Computed values

Q: What does LC-ωPBE-D3(BJ)/SMD//B3LYP-D4 give for hydrolytic Si–N scission mediated by aqueous H₃PO₄ in a Si(NHSiH₃)₂(NH₂)-NH₂ cluster representing silicon nitride (associative attack at 1 molar etchant, with 3 more water molecules included explicitly) (remark: this method missed its lab check; ωB97M-V's Si-N barriers are far below those from measured etch rates)?
A: The Gibbs energy of activation at 25 °C taken as the largest increase from the reactants or any preceding minimum on or off the reaction path is 75.6 kJ/mol and the decadic logarithm of the Eyring–Polanyi rate per bond in s⁻¹ at 25 °C with etchant at 1 mol dm⁻³ is -0.5.

Task: estimate the LAK on r2SCAN geometries result for an O atom (bonded to 3 In and 1 Zn; 3.21 Å from the defect) at interstitial H (charge +1; as a hydroxyl; nearest metals Zn at 2.3 Å, Ga at 2.4 Å, Zn at 2.7 Å, In at 2.8 Å and Ga at 2.9 Å) in amorphous InGaZnO_x (In/Ga/Zn molar ratio 3/1/2) (remark: such values missed their lab check; a learned potential made the glass).
Answer: ¹⁷O NMR quadrupolar coupling parameter C_Q 1.98 MHz

Q: What does r2SCAN+rVV10//rev-vdW-DF2 give for the Langmuir–Hinshelwood reaction IrCl(CO)₃* + SiH₃* → Ir(CO)₃* + SiH₃Cl* on the Si termination of IrSi(011) (axis convention b < a < c) (remark: this method puts whole depositions too far uphill)?
A: The reaction energy at infinite separation of the adsorbed species is 0.92 eV.

Q: What does GGA-PBEsol give for Lu3Ge4 (Cmcm) (r2SCAN structure, axes a < b < c)?
A: The areal ballistic conductance for transport normal to the (001) plane is 0.297 ×10¹⁵ S/m², the areal ballistic conductance for transport normal to the (100) plane is 0.327 ×10¹⁵ S/m², the areal ballistic conductance for transport normal to the (010) plane is 0.257 ×10¹⁵ S/m², the areal ballistic conductance for transport normal to the (110) plane is 0.319 ×10¹⁵ S/m², the areal ballistic conductance for transport normal to the (101) plane is 0.326 ×10¹⁵ S/m² and the areal ballistic conductance for transport normal to the (011) plane is 0.259 ×10¹⁵ S/m².

Q: What does PBEsol on rescaled r2SCAN geometries give for a freestanding 1.15-nm-thick (111)-oriented thin film of cubic aluminum (Al) (Fm-3m, no. 225) (thickness: 5 atomic layers, top-side adsorbate: ordered F at 7.3 atoms/nm², temperature: 300 K, transport direction: [10-1]) (remark: not checked against measurements)?
A: The Sharvin conductance per unit width is 16.1 G₀/nm, the specific ballistic conductance G_b/A is 1.07 ×10¹⁵ S/m², the ballistic conductance per unit area normalised by its bulk value is 0.737, the relative conductivity σ/σ_bulk (constant-τ approximation, same τ for both) is 0.508 and the ballistic conductance normalized to the clean-film value in the same crystallographic direction is 0.782.

Q: What does r2SCAN+rVV10 give for HfO₂ (Pca2₁) doped with Ce at 6.25% of the cation sublattice ((111) epitaxial film, 0% biaxial strain, alloy modeled by one Hf₃₀Ce₂O₆₄ SQS, polarization reversal of 32 formula units along the lowest path found without constraints) (remark: not checked against measurements)?
A: The ferroelectric switching barrier is 55.7 meV per formula unit.

Q: What does B2GP-PLYP-D3(BJ)//ωB97X-D3(BJ) give for the gas-phase ion-pair formation e⁻ + AlMe2(OPh) → AlMe(OPh)⁺ (rearranged) + CH3⁻ + e⁻ (remark: not checked against measurements)?
A: The 0 K thermochemical limit for the reaction is 9.89 eV.

Task: estimate the r²SCAN result for Cl at the (10-12)[1-210] symmetric tilt grain boundary of hcp Ru (1 solute atom per 0.69 nm²) (remark: only its sign was checked against measurements).
Answer: Rice-Wang embrittlement energy per solute atom, signed negative for embrittlers and positive for cohesion enhancers, solute at its lowest-energy site on either fracture surface -5.50 eV and solute-induced change in work of separation, with the solute at its most stable site on either fracture surface -1.29 J/m2

Task: estimate the B2GP-PLYP-D3(BJ)//ωB97X-D3(BJ) result for the gas-phase dissociation Mo(NtBu)2(OH)2 → Mo(NtBu)2(OH) + OH (remark: not checked against measurements).
Answer: bond strength (BDE, 0 K) 4.57 eV

Q: What does transition-state theory on PBE0-D3(BJ) give for the gas-phase reaction Rh(acnac)3 + NH3 → Rh(NH2)(acnac)2 + Hacnac (acnac: 4-methylamino-3-penten-2-onato) (remark: not checked against measurements; the saddle lies below the separated products; the barrier from the reactants' complex may be much higher)?
A: The decadic logarithm of the rate per molecule (s⁻¹) at T = 200 °C with 100 Pa of the co-reactant is -4.7, the decadic logarithm of the rate per molecule (s⁻¹) at T = 300 °C with 100 Pa of the co-reactant is -2.0 and the decadic logarithm of the rate per molecule (s⁻¹) at T = 400 °C with 100 Pa of the co-reactant is -1.4.

Task: estimate the harmonic transition-state theory on optB88-vdW//rev-vdW-DF2 result for the reaction CH3C(CH2)CH2* → tmm* + H* on Mo/N-terminated β-Mo2N(001) (tmm: trimethylenemethane) (remark: the same calculation in rev-vdW-DF2 missed its lab check on barriers; the program warned about an electronic state).
Answer: log10 of the site-normalized backward rate constant in s⁻¹ at unit coverages, 300 °C 5.4

Task: estimate the LAK ΔSCF on r2SCAN geometries result for a Zn atom (neighbours O at 1.92, 1.93 and 2.04 Å; H at 1.70 Å; nearest metal Zn at 2.94 Å; 1.7 Å from the defect) at an O vacancy holding two H (charge 0; as two H on metals; the missing O was bonded to 2 In and 2 Zn; nearest metals Zn at 2.1 Å, Zn at 2.2 Å, In at 2.2 Å, In at 2.5 Å and Zn at 3.5 Å) in amorphous InGaZnO_x (In/Ga/Zn molar ratio 1/1/2) (remark: not checked against measurements; a learned potential made the glass).
Answer: zinc 2p core-level binding energy minus its mean value in the film without defects -0.20 eV

Task: estimate the RPBE on rescaled rev-vdW-DF2 geometries result for subsurface interstitial F under the Si-terminated tetragonal MoSi2(112) surface (1.2 F atoms/nm², most stable site 2.15 to 4.3 Å deep) (remark: the same calculation in rev-vdW-DF2 missed its lab check on pure metals).
Answer: fluorine incorporation energy for μ_F = E(HF) − ½ E(H₂) (gas-phase references, negative if exothermic) 4.76 eV and energy relative to adsorbed F 6.34 eV

Q: What does r2SCAN+rVV10 with HSE06 band edges give for Na on Mo's site in 2H-MoS2 (P63/mmc) (in the growth that favours it most, with chemical potentials relative to the elements of -1.89 eV for Na and -2.72 eV for Mo) (remark: not checked against measurements)?
A: The charge-state 0 formation energy (E_F at the VB maximum) is 4.73 eV, the charge-state -1 formation energy (E_F at the VB maximum) is 4.97 eV and the defect formation energy at mid-gap is 4.23 eV.

Q: What does r2SCAN on HSE06 geometries give for the V_Ge–V_Ge pair in diamond-cubic germanium (Fd-3m, no. 227) (at the measured lattice, charge -2, spin 1, about C2h symmetry, nucleus: Ge with 4 Ge at 2.45 to 2.52 Å, 2.52 Å from the atom with the most spin, mean of 4 alike) (remark: the ground state is unsure; probably depends on the cell's size)?
A: The Voronoi spin population of the atom is 0.041 electrons.

Q: What does ωB97M-V/SMD//B3LYP-D4 give for the reaction Si(OH)₃-SiH₃ + HF (Si-Si cleavage, aqueous, Si cluster model) (6 extra explicit H2O, [etchant] = 1 M, associative alternative to the lowest pathway found) (remark: this method missed its lab check)?
A: The ΔG‡ at 25 °C (maximum rise in G from the reactants or any prior minimum) is 72.0 kJ/mol.

Task: estimate the ωB97M-V//ωB97X-D3(BJ) result for the gas-phase dissociative ionization e⁻ + V(OMe) → V⁺ + OCH3 + 2 e⁻ (remark: not checked against measurements; unsure, as CCSD(T) disagrees).
Answer: 0 K thermochemical limit for the reaction 10.33 eV

Q: What does rev-vdW-DF2 give for CH₃C(C)C/Rh(111)?
A: The q_ads (Bader) is -0.56 e, the work function change upon adsorption at one adsorbate per 1.01 nm² is -0.46 eV and the highest-frequency harmonic mode of the adsorbate is 3027 cm⁻¹.

Q: What does detailed balance with unit sticking on RPBE//rev-vdW-DF2 give for BH2N(CH3)2 adsorbed on Mo(111) (remark: the same calculation in rev-vdW-DF2 missed its lab check on binding energies)?
A: The log10(k_des/s⁻¹) at 200 °C is 9.4, the log10(k_des/s⁻¹) at 300 °C is 10.8 and the log10(k_des/s⁻¹) at 400 °C is 11.8.

Q: What does RPBE//rev-vdW-DF2 give for B2 ruthenium monosilicide?
A: The harmonic formation enthalpy at 298 K is -0.607 eV per atom.

Task: estimate the scalar-relativistic r2SCAN result for a free pair of neutral xenon and iridium atoms (lowest-energy state found, classical scattering from the repulsive branch, as a function of c.m. collision energy) (remark: not checked against measurements).
Answer: momentum-transport cross section for collisions at 100 eV 5.78 Å², momentum-transport cross section for collisions at 300 eV 3.84 Å², momentum-transport cross section for collisions at 1000 eV 2.23 Å² and momentum-transport cross section for collisions at 3000 eV 1.25 Å²

Q: What does LAK on r2SCAN geometries give for an O atom (bonded to 3 In and 1 Zn; 3.26 Å from the defect) at an O vacancy holding two H (charge +2; as one H on metal and a hydroxyl; the missing O was bonded to 3 In and 1 Zn; nearest metals In at 2.1 Å, In at 2.1 Å, In at 2.6 Å, Zn at 2.7 Å and In at 3.6 Å) in amorphous In-Ga-Zn oxide (In:Ga:Zn = 5:1:3) (remark: such values missed their lab check; a learned potential made the glass; includes a lasting rearrangement of the glass)?
A: The ¹⁷O NMR quadrupolar coupling parameter C_Q is -2.15 MHz.

Q: What does HISS give for the point defect Se_O in corundum (aluminium oxide) (net magnetization 1 μB (q = +5), 0 μB (q = +4)) (remark: it has rearranged away from the named sites; an unsure charge correction; such values missed their lab check)?
A: The relaxation energy in charge state +5, from the equilibrium geometry of charge state +4 is 1.42 eV, the S (q = +5, from the q = +4 geometry) is 35, the effective harmonic phonon energy of the q = +5 potential energy curve in the +5/+4 configuration coordinate diagram is 32 meV, the relaxation energy in charge state +4, from the equilibrium geometry of charge state +5 is 1.38 eV, the S (q = +4, from the q = +5 geometry) is 28 and the effective harmonic phonon energy of the q = +4 potential energy curve in the +5/+4 configuration coordinate diagram is 41 meV.

Task: estimate the r²SCAN result for the C_N–C_Si pair in β-silicon nitride (P6₃/m, no. 176) (charge +1, C1 symmetry, atom: the defect's C nearest to N, with 3 N and 1 C as neighbours) (remark: the structure may be metastable in r2SCAN).
Answer: largest eigenvalue of the on-site force-constant matrix (all other atoms held fixed) 31.8 eV/Å², intermediate principal value of the onsite force-constant tensor Φ_ii (all other atoms clamped) 25.6 eV/Å² and smallest eigenvalue of the on-site force-constant matrix with all other atoms held fixed 22.7 eV/Å²